- NbAl3 in I4/mmm, Pt_Al, most favorable crystallographically distinct site: r²SCAN partial charge on platinum from Bader analysis -3.17 e, Pt magnetic moment 0 μ_B, trace of the relaxation volume tensor 1.5 Å³, nearest Pt–Al separation 2.64 Å, nearest Pt–Nb separation 2.96 Å
- hydroxylated monoclinic ZrO2(-111) surface (4.5 bridging OH/nm²), Pt atom (bonded to 8 C) of intact adsorbed Pt(MeCp)Me3, adsorbed at a surface density of 0.75 × 10¹⁴ per cm²: r2SCAN on r2SCAN+rVV10 geometries Bader atomic charge q(Pt) in the electronic ground state 0.49 e, Bader charge of Pt with the core hole (hole charge included) 0.45 e, number of electrons gained by the adsorbate on core-hole formation from Bader analysis, which overestimates the charge transfer 0.09